Simulation summary

formula & space group & system & functional & strain normal to the (11-20) plane [%] \\
\hline
InGaAlN3 & P3m1 & (11-20) plane strained biaxially by -1.5% & DFT-PBE & 0.846 \\